Crystal & Space group & System & Functional & Remark & Surface energy [J/m2] \\
\hline
(110) hafnia surface & Pbcn, #60 & - & r2SCAN & - & 1.6 \\
(20-21) TiMoN2 surface & P6_3/mmc, #194 & - & r2SCAN & - & 2.2 \\
(101) NaNdBr4 surface & P-1, #2 & - & r2SCAN & - & 0.2 \\
potassium tetrafluoropalladate(II) & C2/m, #12 & (20-1) slab & r2SCAN+rVV10 & - & 0.4 \\
(110) Ba3RhO5 surface & Immm, #71 & - & r2SCAN & - & 0.9 \\
(010) ordered CdTe0.8S0.2 surface & Imm2, #44 & - & r2SCAN+rVV10 & - & 0.4 \\
CsHoTe2 & P63/mmc & (0001) surface & r2SCAN+rVV10 & may be polar & 1.0 \\
(10-11) ordered Hf0.75Zr2.25O surface & R32, #155 & - & r2SCAN & - & 2.0 \\
(001) BaNdGaO4 surface & I4mm, #107 & - & r2SCAN & may be polar & 1.0 \\
(20-21) ScAlSi surface & P-62m, #189 & - & r2SCAN & - & 1.2 \\
Cu2ZnSnTe2Se2 & C2 & (12-1) surface & r2SCAN+rVV10 & - & 0.5 \\
(21-31) Zr5Al3C surface & P6_3/mcm, #193 & - & r2SCAN & - & 1.9 \\